CFO(a) → CO(a) + F(a) on the Ir(100) facet / RPBE//rev-vdW-DF2 (remark: not checked against measurements) / reaction energy (each species adsorbed separately) -0.81 eV